First-principles data

Compound; Symmetry; Theory; net spin moment [μ_B/atom]
rhombohedral Y2Ni5Zn12; R-3m; DFT-r2SCAN; 0.00
β-FeMoO4; C2/m; r2SCAN+U; 0.00
tetragonal ordered BeTe0.5Se0.5; I-42d; DFT-r2SCAN; 0.00
monoclinic lanthanum vanadate (LaVO4); P21/c; DFT-r2SCAN; 0.00